oxygen vacancy (V_O) in amorphous gallium zinc oxide with Ga:Zn = 1:5, 150-atom model no. 6 by HSE06 (relaxed in HSE06) + transition-state theory with r2SCAN prefactors (remark: a learned potential made the glass; not checked against measurements; corrected for the glass's own relaxation) → log10 of the defect diffusion coefficient in cm²/s at 100 °C, with the Fermi level at the CBM and trapping at charge 0 -21.8, log10 of the defect diffusion coefficient in cm²/s at 200 °C, with the Fermi level at the CBM and trapping at charge 0 -17.0, log10 of the defect diffusion coefficient in cm²/s at 300 °C, with the Fermi level at the CBM and trapping at charge 0 -13.9, log10 of the defect diffusion coefficient in cm²/s at 400 °C, with the Fermi level at the CBM and trapping at charge 0 -11.7
BPSG (Si28B6P4O75 model, Si:B:P = 14:3:2), reaction B-O + CH3OH → B-OCH3 + H-O of one molecule with one B-O bond, attack on the B of one BO3 unit, at a 1.35 Å bond selected for a low-lying product, leaving O shared by 1 B and 1 Si at an angle of 155° by PBE0-D3(BJ) on r2SCAN+rVV10 geometries (remark: not checked against measurements; the glass is a bond-switching model) → E(pre-reaction complex) − E(empty glass) − E(free molecule) -0.67 eV
amorphous mixed oxide of indium, gallium and zinc in the atomic proportions 2:1:1, O atom (bonded to 2 In, 1 Ga and 1 Zn; 3.32 Å from the defect) at an O vacancy holding one H (charge -1; as H on metal; the missing O was bonded to 1 In, 1 Ga and 1 Zn; nearest metals Zn at 1.5 Å, Ga at 1.8 Å, In at 2.0 Å, Ga at 2.7 Å and Zn at 3.5 Å) by HSE06 on r2SCAN geometries (remark: such values missed their lab check; a learned potential made the glass; the structure isn't a minimum in HSE06; it may ionize in a larger cell; metals trap two of the electrons, and in HSE06 such forms are almost never as stable as charge +1) → ¹⁷O quadrupole coupling C_Q (eQV_zz/h) 2.74 MHz
an N vacancy with added 2 H near the interface of Si3N4 on Si(001), 0.3 Å into the amorphous Si3N4 from interface 1 by HSE06 (remark: one site in one model; the passivant doesn't stay bonded at the defect; this method missed its lab check) → isotropic 29Si hyperfine splitting constant of the atom bearing the most spin density, in the +2 charge state -1133.6 MHz
Si(100)-(2×1), with one OH and one H on each dimer, and every OH on the same side of the row, band of the bend of OH bonded to Si (the higher in wavenumber of 2 such; one mode per cell) at the reacting site before the step O-H* + O-MoO2Cl* → (O)2MoO2* + HCl (earlier: MoO2Cl2 binds at O-H and loses Cl as HCl), 1.2 nm² cell by rev-vdW-DF2 (remark: not checked against measurements) → infrared intensity I⊥ (per cell, field perpendicular to the surface plane) 0.0 km/mol
bare θ-TaN(0001), ending in Ta, ordered monolayer of the thiol C18H38S (R-SH → RS* + ½ H2, R = octadecyl), molecules packed at 4.48 per nm², 1 to a cell by optB88-vdW on rev-vdW-DF2 geometries (remark: not checked against measurements; noisy by about 0.05 eV) → Φ_bare 5.27 eV
AlN with dual cation substitution by Mg (16.7%) and Zr (16.7%) in the layered-hexagonal (h-BN-type) phase, layers held planar, wz (0001) in-plane lattice, ε∥ = -2%, 1 SQS, Al32Mg8Zr8N48 by r2SCAN+rVV10 (remark: the same calculation in HSE06 missed its lab check) → computed band gap (counting any defect levels) 1.1 eV
surface-bound SiFN(CH3)2 on (210)-oriented HfSi (silicon termination, axial lengths b < c < a) by r2SCAN+rVV10//rev-vdW-DF2 (remark: the same calculation in rev-vdW-DF2 missed its lab check) → formation energy w.r.t. CH4(g), NH3(g), SiH4(g), HF(g) and H2(g) -0.90 eV
gaseous Sb(SMe)3, name: tris(methanethiolato)antimony by r2SCAN-D4//ωB97X-D3(BJ) (remark: not checked against measurements) → vertical ionization energy 8.00 eV, first adiabatic ionization energy 7.69 eV, adiabatic electron affinity (AEA) 0.88 eV, negative-ion vertical detachment energy 1.94 eV
otherwise H-covered Ge(001) with a (2×1) reconstruction, reaction GeCl3* + H* → GeCl2* + HCl(g) (elimination from an adsorbed fragment; the group's Cl leaves with the other site's H) at neighbouring atoms of two dimers in one row (Ge-GeCl3 and Ge-H), surface cell area 2.56 nm² by HSE06-D3(BJ)//r2SCAN+rVV10 (remark: not checked against measurements; the path ends above the lowest product, and the step's own rise may be far lower; the path's product lies well above the lowest) → maximum uphill energy along the full pathway through desorption, from any state to any later one 2.37 eV
vitreous Si4O5N2, reaction Si-N + HBr → Si-Br + H-N of one molecule with one Si-N bond, one reaction site picked for a low-lying product, bond length 1.75 Å, first shell of the attacked Si: 2 O and 2 N, of the leaving N: 3 Si at 88° and 137° to the bond by rev-vdW-DF2 on r2SCAN+rVV10 geometries (remark: not checked against measurements; a learned potential made the glass) → E(pre-reaction complex) − E(empty glass) − E(free molecule) -0.20 eV
near-interface H-decorated N_C defect in the polar-face SiO2/4H-SiC stack, d = 3.9 Å into 4H-SiC, interface 1: SiO2/Si-face 4H-SiC(0001) by HSE06 (remark: one site in one model; the passivant doesn't stay bonded at the defect; its depth differs with its charge; not checked against measurements) → H binding energy Eb (vs. free atom, positive = bound, EF at the 4H-SiC VBM) 1.32 eV